Computed values

We ran r2SCAN meta-GGA on Ge5Te2S8 (space group P-4) and found that its net magnetization is 0.0 μ_B/atom.